| compound | symmetry | theory | heat of formation [eV per atom] |
|---|---|---|---|
| Y2MnAuC | P4/mmm | DFT-r2SCAN | -0.62 |
| Pd2AuSe3 | P-3m1 | DFT-r2SCAN | -0.26 |
| NaAg2CuCl6 | P1 | DFT-r2SCAN | -0.91 |
| Sc2Mg2Rh3 | R-3m | DFT-r2SCAN | -0.70 |